{"formula": "near-interface Si dangling bond with three Si back-bonds at HfO2/Si(001)", "case": "0.7 Å into the Si from interface 2, the lower (001) face of Si against HfO2, total charge 0, reaction: Si• + H2O → Si-OH + H", "xc": "RPBE", "remark": "one path at one site in one model; the released atom ends up bonded, not free; an end point may not be fully relaxed; more than one step, with one saddle converged; not checked against measurements", "transition-state energy relative to the isolated neutral dangling bond and gas-phase H2O [eV]": 0.13}